{"formula": "isolated slab with 8 metal-atom layers built from bulk ferroelectric Pca21 HfO2 in the (011) orientation", "case": "polar axis [001], NH occupying surface O sites at a coverage of 3 per 37 Å² on each face", "xc": "r2SCAN+rVV10", "remark": "not checked against measurements; includes the effect of the field from its faces' net charge; the bare film is only metastable; it may have no barrier to the lower form; only metastable", "energy of reaction of the bare film with NH3 to release H2O, per O replaced by NH (exothermic if negative) [eV]": 0.958}
{"formula": "isolated slab with 8 metal-atom layers built from bulk ferroelectric Pca21 ZrO2 in the (101) orientation", "case": "polar along c, added Cl⁻/H⁺ ion pairs at 1 per 37 Å² cell, anion on the positive face and cation on the negative", "xc": "LDA on r2SCAN+rVV10 geometries", "remark": "not checked against measurements; the bare film is only metastable", "total-energy change per pair of compensating surface charges, relative to the bare film, with HCl consumed (negative if favored) [eV]": -3.683}
{"formula": "a free-standing (101) film of 8 cation layers cut from polar orthorhombic (Pca21) Hf0.5Zr0.5O2", "case": "polar axis c, Hf and Zr in alternate planes, with 2 × (F⁻ added on the positive face and O replaced by F on the negative face) per 37 Å² cell", "xc": "LDA on r2SCAN+rVV10 geometries", "remark": "not checked against measurements; includes the effect of the field from its faces' net charge; the bare film is only metastable; it may have no barrier to the lower form; only metastable", "energy change ΔE on adding charges to the faces of the bare film by uptake of HF and loss of H2O (per pair, negative when favoured) [eV]": -2.806}